Simulation summary

r2SCAN predicts that Ta6Zn2GaAl3 (C2, monoclinic) has a Zn–neighbour distance averaged over the 11 closest atoms of 2.786 Å and a Ga–neighbour distance averaged over the 11 closest atoms of 2.797 Å.
r2SCAN gives Zr4Zn3AgIn4 (Imm2, orthorhombic) a Zn–neighbour distance averaged over the 11 closest atoms of 3.004 Å.